vdW-DF-cx run on WSrO4 (C2/c), point defect Ta_Sr, 1 in 4 finished: net spin moment of the cell = 0.997 μB, largest spin moment on one atom = 0.257 μB
MACE-MPA-0 (machine-learned potential) run on Cd2OS (Cm) finished: volume = 21 Å³ per atom
hybrid DFT (HSE06) run on MgK2H3F (Immm) finished: mean electron effective mass = 0.53 electron masses
MS2 run on Si3CSn2 (Cm) finished: density of states within about 0.4 eV of the Fermi level = 0.067 states/eV per atom
hybrid DFT (HSE06) run on Sn2InAg (P4/mmm) finished: density of states within about 0.4 eV of the Fermi level = 0.362 states/eV per atom
DFT (r2SCAN) run on HfTe3 (P2_1/m), point defect Bi_Hf, 1 in 8 finished: density of states within about 0.4 eV of the Fermi level = 0.324 states/eV per atom
PBEsol+SOC run on CrLiCs2Br6(10-10) (P-3m1), 6.4 Å film (remark: doubtful: it includes the strain energy of another functional's geometry) finished: surface energy = 0.1 J/m²
hybrid DFT (HSE06) run on double perovskite TaAlCa2O6(010), 8.1 Å film finished: ionization potential = 6.9 eV
DFT (PBEsol) run on W3V2Nb2 (Cm) finished: density of states within about 0.4 eV of the Fermi level = 0.908 states/eV per atom, energy of mixing from V4W3 and Nb4W3 in the R-3m structure = 36.67 meV/atom
hybrid DFT (HSE06) run on ordered BeMg2Te0.5SeS1.5 (Cm) finished: formation energy = -1.1 eV per atom
DFT (PBEsol) run on In7P5As2 (P1), point defect V_In^0 (site 5 of 7), 28-atom cell finished: calculated widest gap near the Fermi level = 0.299 eV, calculated gap between filled and empty levels = 0.000 eV
DFT (LDA) run on CdPb4S5 (I4/m) finished: hole mass (harmonic mean over directions) = 0.347 m_e
hybrid DFT (HSE06) run on ordered In0.625Al0.375P0.125Sb0.875 (Pm), point defect Bi_Sb (site 4 of 7), 1 in 14 (remark: doubtful: it includes the strain energy of another functional's geometry) finished: substitution energy = 0.5 eV
r²SCAN-L run on Cu4AuZr (F-43m), point defect V_Cu^0, 24-atom cell, from the pure elements (remark: doubtful: it includes the strain energy of another functional's geometry) finished: formation energy = 0.8 eV
DFT (LDA) run on Sc4Ir3Ag (R-3m), neutral Ag-on-Ir antisite (14-fold site), 32-atom cell, from the pure elements (remark: doubtful: it includes the strain energy of another functional's geometry) finished: formation energy = 1.2 eV
DFT (LDA) run on ZnBeS2, (010) slab, about 12 Å thick ({10-10} on the underlying hexagonal axes) finished: calculated smallest direct gap = 3.027 eV